{"formula": "Sc10Sb3As3", "sg": "P-62m", "case": "neutral Sb interstitial, 32-atom cell, from the pure elements", "xc": "r2SCAN+D3(BJ)+SOC", "remark": "doubtful: it includes the strain energy of another functional's geometry", "ΔEf [eV]": -1.91}
{"formula": "K₂NaInAs₂", "sg": "C2/c", "case": "neutral sodium interstitial, 24-atom supercell, elemental reference states", "xc": "PET-OMat-S (machine-learned potential)", "ΔEf [eV]": 0.82}
{"formula": "CaInGe", "sg": "P6₃/mmc", "case": "neutral calcium antisite on the indium site, 36-atom supercell, elemental reference states", "xc": "PBEsol", "ΔEf [eV]": 0.31}
{"formula": "half-Heusler HfRhAs", "case": "neutral rhodium interstitial, 24-atom supercell, elemental reference states", "xc": "LDA", "remark": "doubtful: it includes the strain energy of another functional's geometry", "ΔEf [eV]": 1.63}
{"formula": "ordered Mg₀.₂₅Zn₀.₇₅O", "sg": "Cmmm", "case": "neutral zinc antisite on the magnesium site, 32-atom supercell, elemental reference states", "xc": "AM05", "remark": "doubtful: it includes the strain energy of another functional's geometry", "ΔEf [eV]": 2.71}
{"formula": "CsRbHgF₆", "sg": "P3m1", "case": "neutral fluorine-site vacancy (3-fold site), 27-atom supercell, elemental reference states", "xc": "r2SCAN+D4", "remark": "doubtful: the cells may differ in a second way, such as a distortion that only some of them made, so their differences needn't come from the stated change", "ΔEf [eV]": 0.44}
{"formula": "Hf2S3Te", "case": "neutral S vacancy (site 1 of 3) in a sheet, 36-atom cell, from the pure elements", "xc": "r2SCAN", "ΔEf [eV]": 4.17}
{"formula": "SrW4O12", "sg": "Im-3m", "case": "neutral C interstitial, 34-atom cell, from the pure elements", "xc": "PET-MAD-S 1.6 (machine-learned potential)", "remark": "doubtful: the cell's symmetry or starting geometry may have kept it from a lower structure", "ΔEf [eV]": 8.95}